r2SCAN meta-GGA predicts that Si in place of Al at the Al3Sc(111) / TaN(0001) (WC-type, N-terminated) coincidence interface (most stable site, one solute atom per 0.87 nm², matched at 1:4 surface cells, rotated by 0°, TaN strained by -1.6% and -1.6%) (remark: an idealized interface, with no sites tried inside the TaN) has a shortest Si-Sc distance from the solute of 2.72 Å, a shortest Si-Al distance from the solute of 2.90 Å and a Voronoi volume of the Si solute of 16.9 Å^3.